DFT results

With r2SCAN+rVV10, we obtain for AlMe2Cl adsorbed on 4H-SiC(000-1), with one H on each top C atom (non-dissociative adsorption, θ = 1.02 nm⁻²) (remark: not checked against measurements) an adsorption energy (against half a free [AlMe2Cl]2 molecule) of 0.28 eV.

Calculations on P on Ga's site in zinc-blende GaAs (F-43m) (charge +1, spin 1/2, about C3v symmetry, nucleus: As with 4 Ga at 2.45 Å, 7.99 Å from the atom with the most spin, mean of 6 alike) with HSE (remark: rough, as it's sensitive to the k-mesh; the isotropic part lacks core polarization; in a test radical the isotropic part was over 25% off the all-electron value) yield an isotropic ⁷⁵As hyperfine coupling a of 18.9 MHz and an axial ⁷⁵As hyperfine coupling b (A∥ = a + 2b) of 0.47 MHz.

Calculations on an O atom (of a hydroxyl; neighbours Ga at 1.89 Å (which has 4 O), Zn at 2.02 Å (4 O); H at 0.973 Å; 0.97 Å from the defect) at interstitial H (charge +1; as a hydroxyl; nearest metals Ga at 2.4 Å, Zn at 2.5 Å, Ga at 2.7 Å, Ga at 3.4 Å and Zn at 3.5 Å) in underdense amorphous InGaZnO4 of density 5.24 g/cm³ (broadening = 1 eV, energy calibrated to expt. ZnO peak) with LAK with a full core hole on r2SCAN geometries (remark: not checked against measurements; a learned potential made the glass) yield a peak cross-section of the O K-edge absorption (1st of 3 peaks) of 1.24 Mb, a peak cross-section of the O K-edge absorption (2nd of 3 peaks) of 1.20 Mb and a peak cross-section of the O K-edge absorption (3rd of 3 peaks) of 0.43 Mb.

With scalar-relativistic MP2, we obtain for an isolated pair of neutral K and Sb atoms (lowest electronic state found, head-on collision, by centre-of-mass energy) (remark: not checked against measurements) a distance of closest approach (at 1000 eV) of 0.602 Å and a distance of closest approach (at 3000 eV) of 0.4074 Å.

With RPBE//rev-vdW-DF2, we obtain for the reaction 3 Ir(CH2CHCH2)3(g) + 5 SiH3N(CH3)2(g) → Ir3Si5(s) + 32/3 CH3CHCH2(g) + 5 HCN(g) + 21/2 H2(g) (remark: this method missed its lab check, putting depositions too far uphill) an electronic reaction energy of -2.34 eV, a reaction free energy with each gas at 1 bar (200 °C) of -16.58 eV, a reaction free energy with each gas at 1 bar (300 °C) of -19.20 eV and a reaction free energy with each gas at 1 bar (400 °C) of -21.81 eV.

Calculations on Sn-doped m-ZrO2 (P21/c), 6.25 cat% Sn (zero stress, one Zr30Sn2O64 special quasirandom structure (SQS)) with HSE yield a mean static permittivity (at fixed strain) of 19.3, a lowest principal static permittivity (at fixed strain) of 16.1, a middle principal static permittivity (at fixed strain) of 19.9 and a highest principal static permittivity (at fixed strain) of 21.9.

Calculations on the reaction N-H* + Hf(NEtMe)4 → N-Hf(NEtMe)3* + HNEtMe (Hf(NEtMe)4 = tetrakis(ethylmethylamido)hafnium) at a full inhibitor layer of acetylacetone (enol) (bound by Hacac + NH2* → C5H7O2* + NH3; 3.4 per nm²), less one molecule per cell, on amorphous Si3N4 with 4.3 NH2 and 4.3 NH per nm² (1.16 nm² cell, gas at 10 Pa) with transition-state theory on rev-vdW-DF2//r2SCAN+rVV10 (remark: not checked against measurements; from a constrained structure, not a true saddle; its edge-sharing tetrahedra may be unusually reactive; one patch of a glass that a learned potential made; the slab has a lower form; with estimated vibrations) yield a log10 of the reaction probability per collision (250 °C) of -27.0.

Calculations on the recoil ejection of F from the surface of Si(100)-(2×1):H surface (one H per dimer atom) after substitution of F for H at 6.8 sites/nm² (momentum imparted along the outward normal to the topmost atom, F, held to the surface by 1 F-Si bond, 1.18 nm² surface cell at 0 K) with RPBE on r2SCAN geometries (remark: the same calculation in r2SCAN missed its lab check on differences between elements' cohesive energies) yield a frozen-atom removal energy (to take neutral F far away with every atom frozen) of 5.50 eV.

With GGA-PBEsol, we obtain for the [1-10]-oriented step edge on the (110) face of copper (Fm-3m, #225) (obtained from the unreconstructed stepped (3 3 -1) surface with single-layer steps and 5.3 Å terraces) (remark: such dipoles came out smaller than the few measured ones) a step dipole moment per period (positive if it lowers the work function) of -0.031 D.

With RPBE//rev-vdW-DF2, we obtain for CO-covered Co/Si-terminated CoSi2(110) (simulation cell of 1.21 nm² in the surface plane) (remark: not checked against measurements) a mean adsorption energy per adsorbate (negative if bound) (0.8 per nm²) of -1.39 eV, a mean adsorption energy per adsorbate (negative if bound) (3.3 per nm²) of -1.41 eV, a mean adsorption energy per adsorbate (negative if bound) (4.9 per nm²) of -1.43 eV, a mean adsorption energy per adsorbate (negative if bound) (5.8 per nm²) of -1.28 eV, a mean adsorption energy per adsorbate (negative if bound) (6.6 per nm²) of -1.18 eV and a mean adsorption energy per adsorbate (negative if bound) (8.2 per nm²) of -1.02 eV.

With PBEsol on rescaled r2SCAN geometries, we obtain for a freestanding [100]-oriented nanowire, 0.59 nm in diameter, of titanium nitride (Fm-3m, #225) (12-atom Ti6N6 repeat unit, axial transport at 300 K) (remark: not checked against measurements) a ballistic conductance (Fermi level shifted by -0.2 eV) of 4.21 G₀, a ballistic conductance (Fermi level shifted by -0.1 eV) of 4.93 G₀, a ballistic conductance (Fermi level shifted by +0.1 eV) of 4.56 G₀ and a ballistic conductance (Fermi level shifted by +0.2 eV) of 3.70 G₀.

Calculations on the gas-phase reaction Sc(nPr)Cl2 → ScCl2 + nPr with a collision-limit estimate on CCSD(T)//PBE0-D3(BJ) (remark: not checked against measurements) yield a log10 of an upper bound on the high-pressure rate constant in s⁻¹ (200 °C) of -13.5, a log10 of an upper bound on the high-pressure rate constant in s⁻¹ (300 °C) of -7.7 and a log10 of an upper bound on the high-pressure rate constant in s⁻¹ (400 °C) of -3.7.

With RPBE//rev-vdW-DF2, we obtain for the reaction SiBr3Cl* → SiBr2Cl* + Br* on Si-terminated C54-TiSi2(111) (remark: not checked against measurements) a reaction energy (each species adsorbed separately) of -0.56 eV.

Calculations on SiHI adsorbed on Si-terminated tetragonal MoSi2(112) with rev-vdW-DF2 (remark: this method missed its lab check) yield a formation energy (against SiH4(g), HI(g) and H2(g)) of -1.57 eV.

With transition-state theory on r2SCAN on r2SCAN+rVV10 geometries, we obtain for one NH3 molecule in FSG (SiOF) with 7 at.% F (modeled as Si36F8O68) (remark: not checked against measurements; the glass is a bond-switching model; uncertain by an order of magnitude or more; a real film may be far more permeable; in some cells a lower path may be missing) a log10 of the permeability in mol/(m s Pa) (dilute gas, 200 °C, median over 5 cells) of -21.5, a log10 of the permeability in mol/(m s Pa) (dilute gas, 400 °C, median over 5 cells) of -19.7 and a log10 of the permeability in mol/(m s Pa) (dilute gas, 900 °C, median over 5 cells) of -17.8.

Calculations on an F atom (in C5HF6O2, which has no bond to the surface; bonded to C; one of 6 alike) of reacted hexafluoroacetylacetone (enol) (split into C5HF6O2 (with no bond to the surface) and H (on N)) on amorphous Si2N2O with 1.7 NH2, 3.4 OH and 3.4 NH per nm² (θ = 0.85 nm⁻²) with r2SCAN on r2SCAN+rVV10 geometries (remark: one small patch, and a learned potential made the glass; the surface is metastable, as it has a lower form; other products may be lower) yield a Bader charge of F (ground state) of -0.67 e, a Bader charge of F (with the core hole, counting its charge) of 0.07 e, an adsorbate's gain of Bader electrons with the core hole (which overstates the charge transfer) of 0.06 and a range of the initial-state F 1s shifts over the like atoms (highest less lowest) of 0.36 eV.

Calculations on substitutional beryllium on the indium site in bixbyite indium oxide (Ia-3, #206) (off-center Be at the In(C2) site, charge state -1, electron-phonon scattering not included) with r2SCAN + T-matrix and Boltzmann transport (remark: this method missed its lab check on dopants that give free carriers; the defect's scattering is probably a little low) yield a lattice thermal conductivity at 300 K (1e17 defects/cm³) of 13.4 W/(m K), a lattice thermal conductivity at 300 K (1e18 defects/cm³) of 13.4 W/(m K), a lattice thermal conductivity at 300 K (1e19 defects/cm³) of 13.1 W/(m K), a lattice thermal conductivity at 300 K (1e20 defects/cm³) of 11.3 W/(m K) and a lattice thermal conductivity at 300 K (1e21 defects/cm³) of 6.75 W/(m K).

Calculations on the elementary step *Al(CH3CH(CH2)CH3)2Cl → *Al(CH3CH(CH2)CH3)Cl + *CH3CH(CH2)CH3 over the Al–Ir-terminated IrAl (110) facet with harmonic transition-state theory on optB88-vdW//rev-vdW-DF2 (remark: the same calculation in rev-vdW-DF2 missed its lab check on barriers; an adsorbate has partly split) yield a log10 of the forward rate constant in s⁻¹ (200 °C) of 6.3, a log10 of the forward rate constant in s⁻¹ (300 °C) of 7.4 and a log10 of the forward rate constant in s⁻¹ (400 °C) of 8.2.

With RPBE//r2SCAN+rVV10, we obtain for the etch reaction ScF3(s) + 3 HCOOH(g) → Sc(HCOO)3(g) + 3 HF(g) of bulk solid phase of ScF3 (Pm-3m) (remark: only r2SCAN+rVV10 has a lab check's verdict) an overall reaction energy per atom removed of 2.73 eV.

With ωB97X-D3(BJ), we obtain for gaseous Se(SiH3)⁺ (triplet, cation of: (silyl)selenium) a Se-Si distance of 2.382 Å.

With DD-PBE0 on HSE06 geometries, we obtain for hydrogen in an interstitial position in c-boron nitride (charge 0, spin 1/2, about C3v symmetry, nucleus: B with 4 N at 1.56 to 1.58 Å, 2.59 Å from the atom with the most spin, mean of 6 alike) an isotropic ¹¹B hyperfine coupling a of 4.09 MHz, an axial ¹¹B hyperfine coupling b (A∥ = a + 2b) of 0.94 MHz, a quadrupole coupling eQVzz/h of ¹¹B of -0.12 MHz and a net spin on the atom (in its Voronoi cell) of 0.008 electrons.

With scalar-relativistic r2SCAN, we obtain for a free pair of neutral neon and sulfur atoms (lowest-energy state found, separate α and β spatial orbitals) a net number of unpaired spins (0.9 Å apart) of 0.00, a net number of unpaired spins (1 Å apart) of 0.00, a net number of unpaired spins (1.1 Å apart) of 0.00, a net number of unpaired spins (1.2 Å apart) of 0.00, a net number of unpaired spins (1.3 Å apart) of 0.00 and a net number of unpaired spins (1.4 Å apart) of 0.00.

Calculations on the reaction C8H18O3P* + H* → OctPO3H2 at a full inhibitor layer of octylphosphonic acid (bound by OctPO3H2 + OH* → PC8H18O3* + H2O; 0.7 per nm²) on methylated amorphous SiO2 with 2.8 × 10¹⁴ Si-CH3/cm² and 1.4 × 10¹⁴ OH/cm² (SiOCH model) (lateral cell area: 1.45 nm²) with r2SCAN+rVV10 (remark: crowded by its periodic images; one patch of a glass that a learned potential made; the saddle may be that of another motion; the slab may have a lower form) yield a Bader charge of the reacting Si atom at the transition state of 3.34 e and a Bader charge of the reacting H atom at the transition state of 0.62 e.

Calculations on a surface Si atom (bonded to 4 Ni and Si, and to Ga of the adsorbate; 0.2 Å above the adsorbate-free surface's top heavy atom; one of 2 alike) beside reacted GaCl3 (split into Cl2Ga (on Ni and Si) and Cl (on Si)) on clean NiSi(010) (Pnma setting, b the shortest axis) (θ = 0.89 nm⁻²) with RPBE ΔSCF on r2SCAN+rVV10 geometries (remark: its lab check passed, but had no case like this; the thin slab distorts; the surface is metastable, as it has a lower form; other products may be lower) yield a core-level Si 2p3/2 binding energy (from the Fermi level, calibrated to one measured line) of 99.01 eV and a core-level Si 2p3/2 binding-energy shift (relative to the substrate's own line) of -0.67 eV.

With HSE06 on r2SCAN geometries, we obtain for an In atom (bonded to 6 O; 3.04 Å from the defect) at an O vacancy holding two H (charge +2; as one H on metal and a hydroxyl; the missing O was bonded to 3 In and 1 Zn; nearest metals In at 2.1 Å, In at 2.1 Å, In at 2.6 Å, Zn at 2.7 Å and In at 3.6 Å) in amorphous In-Ga-Zn oxide (In:Ga:Zn = 5:1:3) (remark: such values missed their lab check, which had only other elements; a learned potential made the glass; includes a lasting rearrangement of the glass) a quadrupole coupling C_Q of ¹¹⁵In of -245 MHz.

Calculations on an O atom (neighbours Ga at 1.83 Å (which has 5 O), Zn at 1.88 Å (4 O), In at 2.12 Å (6 O); 2.44 Å from the defect) at interstitial H (charge 0; as H on metal; nearest metals Zn at 1.7 Å, Zn at 2.0 Å, In at 3.1 Å, Ga at 3.1 Å and Zn at 3.3 Å) in amorphous In-Ga-Zn-O (In:Ga:Zn = 2:1:2) with LAK on r2SCAN geometries (remark: a learned potential made the glass; the structure isn't a minimum in HSE06; this form is never the stable one in HSE06) yield an isotropic ¹⁷O hyperfine coupling of -51.0 MHz, a principal ¹⁷O hyperfine value (smallest in size) of -23.0 MHz, a principal ¹⁷O hyperfine value (middle in size) of -23.0 MHz and a principal ¹⁷O hyperfine value (largest in size) of -106 MHz.

Calculations on Ir(PF3)4* decomposition to Ir(PF3)3* + PF3* on an Si-terminated IrSi(011) slab with axes labelled so that b < a < c with harmonic transition-state theory on rev-vdW-DF2 (remark: this method missed its lab check on barriers) yield a log10 of the forward rate constant in s⁻¹ (200 °C) of 10.4, a log10 of the forward rate constant in s⁻¹ (300 °C) of 10.8, a log10 of the forward rate constant in s⁻¹ (400 °C) of 11.0 and a log10 of the backward rate constant in s⁻¹ (300 °C, per site at unit coverages) of -6.1.

With HSE06 on r2SCAN geometries, we obtain for an O atom (neighbours Zn at 1.90 Å (which has 4 O), Zn at 1.94 Å (4 O), Zn at 2.06 Å (4 O), In at 2.28 Å (4 O); 3.19 Å from the defect) at an O vacancy holding one H (charge 0; as H on metal; the missing O was bonded to 1 In and 2 Zn; nearest metals In at 1.6 Å, Zn at 2.2 Å, Zn at 2.4 Å, Zn at 3.1 Å and Ga at 3.4 Å) in amorphous In-Ga-Zn-O (In:Ga:Zn = 1:1:2) (remark: a learned potential made the glass; it may ionize in a larger cell; this form is never the stable one in HSE06) a net s spin on the atom (in its PAW sphere) of 0.008 electrons and a net p spin on the atom (in its PAW sphere) of 0.081 electrons.

Calculations on an isolated W adatom on Ta(110) whose top layer contains Co at a fraction of 1/4 with RPBE (remark: the same calculation in r2SCAN+rVV10 missed its lab check on metal adatoms; the adatom is metastable, as it's lower once it enters or rearranges the surface; the slab's magnetism may be an artefact; the added element's arrangement is assumed) yield an adsorption energy from the free atom (negative if bound) of -6.310 eV.

Calculations on gaseous c-C4H2F6 (name: 1,1,2,2,3,3-hexafluorocyclobutane) with binary-encounter-Bethe (BEB) theory on Hartree-Fock orbitals with an ωB97M-V threshold (remark: its ionization threshold is unsure) yield a peak total electron-impact ionization cross section of 11.5 Å².

Calculations on the breakup of the free RuF(OH)⁻ ion into separated RuF and OH⁻ fragments with ωB97M-V//ωB97X-D3(BJ) (remark: not checked against measurements) yield a dissociation energy at 0 K of 4.00 eV.

Calculations on Sn on Zn's site next to a vacancy of Zn in wurtzite ZnO (P63mc) (charge +1, spin 1/2, about C1 symmetry, nucleus: O with 4 Zn at 1.95 to 1.99 Å, 3.02 Å from the atom with the most spin) with r2SCAN on HSE06 geometries (remark: in a test radical the isotropic part was over 25% off the all-electron value) yield an isotropic ¹⁷O hyperfine coupling a of -5.00 MHz and an axial ¹⁷O hyperfine coupling b (A∥ = a + 2b) of -7.80 MHz.